Calculated properties

MnPd$_{12}$Cu$_6$ in No. 148 | r²SCAN | Mn 3d electron count per atom (filled states): 5.4 | DOS-weighted average of E − E$_F$ over occupied Mn 3d states: -2.95 eV | Pd 4d electron count per atom (filled states): 9.4 | DOS-weighted average of E − E$_F$ over occupied Pd 4d states: -2.61 eV | Cu 3d electron count per atom (filled states): 9.8 | DOS-weighted average of E − E$_F$ over occupied Cu 3d states: -2.09 eV
FeSbTe in P21/c | r²SCAN | main component V$_{zz}$ of the EFG tensor at Te: 11.4 ×10²¹ V/m² | electric field gradient asymmetry η at the tellurium nucleus: 0.55
Y$_5$TeSe$_4$ in No. 12 | r2SCAN+rVV10 | first-neighbor distance r(Y–Se): 2.83 angstrom | first-neighbor distance r(Y–Te): 3.05 angstrom
ZnMoPoO$_6$ in No. 18 | r2SCAN+rVV10 | first-neighbor distance r(Mo–O): 1.73 angstrom | first-neighbor distance r(Zn–O): 2.01 angstrom | first-neighbor distance r(Po–O): 2.03 angstrom
K$_2$NiBr$_5$ in No. 123 | r2SCAN+U+rVV10 | heat of formation: -1.1 eV atom⁻¹
Zr$_2$AtCl$_5$ in No. 38 | r2SCAN+rVV10 | main component V$_{zz}$ of the EFG tensor at Zr: -13.0 ×10²¹ V/m² | electric field gradient asymmetry η at the zirconium nucleus: 0.25 | magnitude of the Zr quadrupole coupling constant: 55.3 MHz | highest Zr NQR frequency: 16.4 MHz | main component V$_{zz}$ of the EFG tensor at At: 44.2 ×10²¹ V/m² | electric field gradient asymmetry η at the astatine nucleus: 0.87
Ba$_2$RhInN in No. 123 | r2SCAN+rVV10 | plasma energy ħω_p: 3.33 eV | root-mean-square Fermi velocity: 4.35 ×10⁵ m/s | bulk resistivity × electron mean free path: 21.1 ×10⁻¹⁶ Ω m² | smallest intraband plasma frequency: 3.05 eV | maximum plasma energy ħω_p: 3.82 eV | resistivity scaling figure of merit ρλ for the best axis: 15.9 ×10⁻¹⁶ Ω m²
LaMgCu$_2$Al in No. 119 | r²SCAN | L* (CIELAB colour): 82 | redness (a*): -3 | CIELAB b* (+ yellow, − blue): 8 | CIE 1976 a,b chroma: 9
Mg$_{14}$FeGa in No. 38 | r²SCAN | heat of formation: 0.1 eV atom⁻¹
Mg$_5$Rh$_4$Bi in No. 123 | r²SCAN | mean Bader basin volume V$_{Bader}$ of Mg: 5.7 Å³ | mean Bader basin volume V$_{Bader}$ of Rh: 26.6 Å³ | mean Bader basin volume V$_{Bader}$ of Bi: 34.5 Å³
K$_2$LiCoF$_6$ in No. 71 | r2SCAN+U | mean combined spin moment of each Co atom and the polarization it induces: 4 Bohr magnetons
CaFe2Ga in Pmma | r²SCAN | density: 5.12 g/cm3
La$_2$Ni$_4$AgAs$_3$ in No. 115 | r²SCAN | L* (CIELAB colour): 73 | redness (a*): 0.00 | CIELAB b* (+ yellow, − blue): 2 | CIE 1976 a,b chroma: 2
Ca$_3$MgIn in No. 63 | r²SCAN | incompressibility: 28 GPa
Ba2In2O5 in Ima2 | r²SCAN | mean Bader basin volume V$_{Bader}$ of Ba: 23.7 Å³ | mean Bader basin volume V$_{Bader}$ of In: 14.2 Å³ | mean Bader basin volume V$_{Bader}$ of O: 15.5 Å³
Ca$_2$AuZn$_4$Ga$_3$ in No. 115 | r²SCAN | mean Bader basin volume V$_{Bader}$ of Ca: 14.4 Å³ | mean Bader basin volume V$_{Bader}$ of Au: 25.8 Å³ | mean Bader basin volume V$_{Bader}$ of Zn: 18.0 Å³ | mean Bader basin volume V$_{Bader}$ of Ga: 21.2 Å³